First-principles data

Stillinger-Weber (force field) run on ZnHgSeTe (Pmm2), (100) biaxial strain, ε = -0.5% finished: lowest zone-centre optic mode frequency (negative when imaginary) = 79.09 cm^-1